Computed values

crystal	symmetry	case	theory	remark	EA [eV]
PtCa2O4	Pbam, #55	(100) surface, 14.3 Å film	HSE06 hybrid DFT	-	3.60
Sr3As2	Immm, #71	(010) surface, 6.0 Å film	sX-LDA	-	2.56
ordered AlAs0.6Sb0.4	Imm2, #44	(100) surface, 8.3 Å film	DFT (PBEsol)	-	4.25
AgBa2SbO6	I4/m, #87	(100) surface, 5.6 Å film	r2SCAN meta-GGA	-	5.20
YBa2O3F	P4/nmm, #129	(100) surface, 10.8 Å film	HSE12s	-	1.00
GaSe	-	point defect Te_{Se} (site 1 of 3) in a sheet, 1 in 18	HSE06 hybrid DFT	-	3.29
BiKSeTe	R3m, #160	(11-20) surface, 8.7 Å film	r2SCAN meta-GGA	-	2.86
ZnCd2BeS4	R3m, #160	(11-20) surface, 9.6 Å film	r2SCAN meta-GGA	-	3.80
VSn2S5Se	Cm	sheet, 2 layers	r2SCAN+D3(BJ)	doubtful	6.22
TiSrF6	R-3m, #166	(11-20) surface, 10.7 Å film	r2SCAN meta-GGA	-	4.99
ordered Cd0.8Zn0.2Se0.2Te0.8	I-4m2, #119	(100) surface, 6.7 Å film	HSE06 hybrid DFT	-	3.67
KZrTe2	R3m	(11-20) surface, 8.1 Å film	HISS+SOC	doubtful	3.30
Al2GeS	I-42d, #122	(110) surface, 3.9 Å film	HSE06 hybrid DFT	-	3.48
Zn2CdSSe2	I-4m2, #119	(100) surface, 8.0 Å film	r2SCAN meta-GGA	-	3.83
TiCsSeS2	P-1, #2	(100) surface, 16.1 Å film	DFT (PBEsol)	-	4.19
Rb2P2MnS6	P21/c, #14	(010) surface, 12.2 Å film	DFT-LDA	-	2.94
Rb2TeSe2	Cmc21, #36	(110) surface, 12.7 Å film	r2SCAN meta-GGA	-	2.75
AlCu2BS4	I-4, #82	(100) surface, 10.1 Å film	r2SCAN meta-GGA	-	4.72
Sn2FeLiO6	C2/c, #15	(001) surface, 5.5 Å film	HSE06 hybrid DFT	not the ground state	4.25
Rb3Cd2Cl7	I4/mmm	(100) surface, 7.8 Å film	vdW-DF3-opt1	-	3.62
SnAg2Se3	Fdd2, #43	(010) surface, 19.2 Å film	HSE06 hybrid DFT	-	4.94
Al2GaPSb2	Cm, #8	(010) surface, 8.4 Å film	r2SCAN+D3(BJ)-ATM	-	4.08
GeS	-	Al substituting for Ge in a sheet, 1 in 16	r2SCAN meta-GGA	doubtful	4.06
Mo2VCsO8	P-3m1, #164	(10-10) surface, 4.9 Å film	HSE06 hybrid DFT	-	4.02